{"formula": "missing oxygen atom in amorphous In-Ga-Zn oxide with In, Ga and Zn in the atomic ratio 1:3:6", "case": "realization no. 1 of the 154-atom cell, electron chemical potential at the CBM, atomic reference ½O2", "xc": "DD-PBE0", "remark": "a learned potential made the glass; not checked against measurements", "E_form (q = +2, most stable site) [eV]": 3.71, "E_form (q = 0, most stable site) [eV]": 2.57}
{"formula": "a-In-Zn-O (In:Zn = 5:1) containing an H_i defect", "case": "realization no. 3 of the 174-atom cell, electron chemical potential at the CBM, atomic reference ½H2", "xc": "DD-PBE0", "remark": "a learned potential made the glass; not checked against measurements", "E_form (q = +1, most stable site) [eV]": -1.42, "formation energy of the charge -1 defect at its most stable site, with only hydrides counted in the -1 state [eV]": 0.53}
{"formula": "amorphous indium gallium zinc oxide (In:Ga:Zn = 3:1:1 in atomic ratio) with interstitial hydrogen", "case": "realization no. 5 of the 168-atom cell, electron chemical potential at the CBM, atomic reference ½H2", "xc": "HSE06 (relaxed in HSE06)", "remark": "a learned potential made the glass; not checked against measurements; includes a lasting rearrangement of the glass", "defect formation energy at the lowest-energy site (q = -1, OH beside two trapped electrons) [eV]": -0.12}
{"formula": "a-Ga-Zn-O (Ga:Zn = 2:1) containing an H_i defect", "case": "realization no. 2 of the 168-atom cell, electron chemical potential at the CBM, atomic reference ½H2", "xc": "DFT-HSE06", "remark": "a learned potential made the glass; not checked against measurements; includes a lasting rearrangement of the glass", "defect formation energy at the lowest-energy site (q = -1, OH beside two trapped electrons) [eV]": -0.61}
{"formula": "interstitial H in amorphous In-Zn oxide (In:Zn = 2:1)", "case": "168-atom sample no. 3, Fermi level at the conduction band minimum, against ½H2", "xc": "HSE06 (relaxed in HSE06)", "remark": "a learned potential made the glass; not checked against measurements", "E_form (q = +1, most stable site) [eV]": -1.91, "formation energy of the charge -1 defect at its most stable site, with only hydrides counted in the -1 state [eV]": 0.86, "defect formation energy at the lowest-energy site (q = -1, OH beside two trapped electrons) [eV]": -0.32}
{"formula": "interstitial H in amorphous InGaZnO4 of low density (5.53 g/cm³)", "case": "168-atom sample no. 4, Fermi level at the conduction band minimum, against ½H2", "xc": "DD-PBE0", "remark": "a learned potential made the glass; not checked against measurements; corrected for the glass's own relaxation", "E_form (q = +1, most stable site) [eV]": -0.50}
{"formula": "amorphous indium gallium zinc oxide (In:Ga:Zn = 3:2:1 in atomic ratio) with interstitial hydrogen", "case": "realization no. 1 of the 174-atom cell, electron chemical potential at the CBM, atomic reference ½H2", "xc": "HSE06 (relaxed in HSE06)", "remark": "a learned potential made the glass; not checked against measurements", "E_form (q = +1, most stable site) [eV]": -1.05, "formation energy of the charge -1 defect at its most stable site, with only hydrides counted in the -1 state [eV]": 0.65}
{"formula": "hydrogen interstitial in a-Ga2O3", "case": "realization no. 8 of the 180-atom cell, electron chemical potential at the CBM, atomic reference ½H2", "xc": "HISS", "remark": "a learned potential made the glass; not checked against measurements", "E_form (q = +1, most stable site) [eV]": 0.40, "formation energy of the charge -1 defect at its most stable site, with only hydrides counted in the -1 state [eV]": -0.09}
{"formula": "amorphous indium gallium zinc oxide (In:Ga:Zn = 1:3:2 in atomic ratio) with interstitial hydrogen", "case": "realization no. 8 of the 168-atom cell, electron chemical potential at the CBM, atomic reference ½H2", "xc": "DFT-r2SCAN", "remark": "a learned potential made the glass; not checked against measurements; includes a lasting rearrangement of the glass", "defect formation energy at the lowest-energy site (q = -1, OH beside two trapped electrons) [eV]": -0.42}
{"formula": "interstitial H in amorphous In-Ga-Zn oxide (In:Ga:Zn = 10:1:1)", "case": "mean over samples, Fermi level at the conduction band minimum, against ½H2", "xc": "HSE06 (relaxed in HSE06)", "remark": "a learned potential made the glass; not checked against measurements", "E_form (q = +1, most stable site) [eV]": -1.68, "formation energy of the charge -1 defect at its most stable site, with only hydrides counted in the -1 state [eV]": 0.75}
{"formula": "an O vacancy in amorphous In-Ga-Zn oxide (In:Ga:Zn = 2:1:1)", "case": "171-atom sample no. 2, Fermi level at the conduction band minimum, against ½O2", "xc": "DFT-r2SCAN", "remark": "a learned potential made the glass; not checked against measurements; corrected for the glass's own relaxation", "E_form (q = +2, most stable site) [eV]": 1.69}
{"formula": "hydrogen interstitial in a-In2O3", "case": "realization no. 5 of the 180-atom cell, electron chemical potential at the CBM, atomic reference ½H2", "xc": "DD-PBE0", "remark": "a learned potential made the glass; not checked against measurements", "E_form (q = +1, most stable site) [eV]": -1.42, "formation energy of the charge -1 defect at its most stable site, with only hydrides counted in the -1 state [eV]": 0.80, "defect formation energy at the lowest-energy site (q = -1, OH beside two trapped electrons) [eV]": 0.03}
{"formula": "V_O defect in amorphous Ga-Zn oxide, Ga/Zn = 1/1", "case": "realization no. 1 of the 162-atom cell, electron chemical potential at the CBM, atomic reference ½O2", "xc": "DFT-r2SCAN", "remark": "a learned potential made the glass; not checked against measurements", "E_form (q = +2, most stable site) [eV]": 2.77, "E_form (q = 0, most stable site) [eV]": 3.10}
{"formula": "an O vacancy in amorphous In-Ga oxide (In:Ga = 1:1)", "case": "180-atom sample no. 1, Fermi level at the conduction band minimum, against ½O2", "xc": "HISS", "remark": "a learned potential made the glass; not checked against measurements; corrected for the glass's own relaxation", "E_form (q = +2, most stable site) [eV]": 2.67}
{"formula": "V_O defect in amorphous In-Zn oxide, In/Zn = 1/1", "case": "realization no. 1 of the 162-atom cell, electron chemical potential at the CBM, atomic reference ½O2", "xc": "DFT-HSE06", "remark": "a learned potential made the glass; not checked against measurements; corrected for the glass's own relaxation", "E_form (q = +2, most stable site) [eV]": 1.70}
{"formula": "interstitial H in amorphous In-Ga-Zn oxide (In:Ga:Zn = 3:1:2)", "case": "168-atom sample no. 7, Fermi level at the conduction band minimum, against ½H2", "xc": "HISS", "remark": "a learned potential made the glass; not checked against measurements", "E_form (q = +1, most stable site) [eV]": -1.04, "formation energy of the charge -1 defect at its most stable site, with only hydrides counted in the -1 state [eV]": 0.02}